Calculated properties

With ωB97M-V//r2SCAN+rVV10 with a CCSD(T) cluster correction, we obtain for the etch step (*O)SiF3 + HCl(g) + H2O(g) → *OH + H2O(g) + SiClF3(g) (HCl breaking the last Si-O back bond, with H2O as the proton's relay; once the site has reacted with 2 HF) on amorphous SiO2 with 4.1 OH per nm² (at a site where one Si atom starts bonded to F at 1.56, F at 1.57, F at 1.57, O at 1.60 Å, 1.45 nm² cell) (remark: r2SCAN+rVV10 missed its lab check on barriers; one patch of a glass that a learned potential made; one site of one small amorphous model; the surface is metastable, as it has a lower form) an activation energy from the adsorbed state of 1.06 eV, a transition-state energy relative to the separated reactants of 0.27 eV, an activation energy of the reverse reaction, measured from the adsorbed products of 0.50 eV and an overall activation barrier including product desorption (maximum energy increase from any state to a subsequent one) of 1.24 eV.